Simulation summary

Ag4GeSb3Te8 (space group No. 166), Se-on-Te substitution (SeTe) (next to 3 Ag and 3 Sb), Se doping level: 6.25% by OFR2 => density of states within about 0.4 eV of the Fermi level 0.293 states/eV per atom